Formula; System; Theory; Remark; Result
gaseous Mo(iPr)F5; name: pentafluoro(isopropyl)molybdenum; G0W0@ωB97X-D3(BJ)//ωB97X-D3(BJ); not checked against measurements; "binding energy of occupied level 13, counted from the highest, with levels of like energy grouped 16.6 eV; binding energy of occupied level 14, counted from the highest, with levels of like energy grouped 17.1 eV; binding energy of occupied level 15, counted from the highest, with levels of like energy grouped 17.5 eV; binding energy of occupied level 16, counted from the highest, with levels of like energy grouped 17.9 eV; binding energy of occupied level 17, counted from the highest, with levels of like energy grouped 20.2 eV; binding energy of occupied level 18, counted from the highest, with levels of like energy grouped 23.3 eV"
gaseous TaCpCl4; name: tetrachloro(cyclopentadienyl)tantalum; G0W0@ωB97X-D3(BJ)//ωB97X-D3(BJ); not checked against measurements; "binding energy of occupied level 13, counted from the highest, with levels of like energy grouped 19.5 eV; binding energy of occupied level 14, counted from the highest, with levels of like energy grouped 24.1 eV; binding energy of occupied level 15, counted from the highest, with levels of like energy grouped 24.2 eV; binding energy of occupied level 16, counted from the highest, with levels of like energy grouped 24.7 eV; binding energy of occupied level 17, counted from the highest, with levels of like energy grouped 28.9 eV"
gaseous Pt(OH)(acac); name: (acetylacetonato)(hydroxo)platinum; G0W0@ωB97X-D3(BJ)//ωB97X-D3(BJ); not checked against measurements; "binding energy of occupied level 13, counted from the highest, with levels of like energy grouped 14.7 eV; binding energy of occupied level 14, counted from the highest, with levels of like energy grouped 15.1 eV; binding energy of occupied level 15, counted from the highest, with levels of like energy grouped 15.4 eV; binding energy of occupied level 16, counted from the highest, with levels of like energy grouped 15.5 eV; binding energy of occupied level 17, counted from the highest, with levels of like energy grouped 15.7 eV; binding energy of occupied level 18, counted from the highest, with levels of like energy grouped 16.8 eV"
gaseous Co(NH2)(cod); name: amido(1,5-cyclooctadiene)cobalt; G0W0@ωB97X-D3(BJ)//ωB97X-D3(BJ); not checked against measurements; "binding energy of occupied level 13, counted from the highest, with levels of like energy grouped 10.0 eV; binding energy of occupied level 14, counted from the highest, with levels of like energy grouped 10.3 eV; binding energy of occupied level 15, counted from the highest, with levels of like energy grouped 11.6 eV; binding energy of occupied level 16, counted from the highest, with levels of like energy grouped 11.6 eV; binding energy of occupied level 17, counted from the highest, with levels of like energy grouped 11.6 eV; binding energy of occupied level 18, counted from the highest, with levels of like energy grouped 11.8 eV"